Calculated properties

PtBrCl2 (space group C2/c) by mBEEF -> calculated band gap 1.2 eV
Rb2NbO3F (space group I4mm), (100) surface, 4.0 Å film by GGA-PBEsol -> calculated band gap 3.6 eV
Sc4PtCu2Al (space group R-3m), (11-20) surface plane, 6.9 Å slab by r²SCAN -> calculated band gap 0.0 eV
wurtzite InBi, (11-20) surface plane, 4.7 Å slab by r²SCAN -> calculated band gap 1.4 eV